DFT results

Formula	Symmetry	Functional	ΔE relative to Cm [meV atom⁻¹]
3C-SiC	F4̄3m	PET-OMat-S (machine-learned potential)	-753.6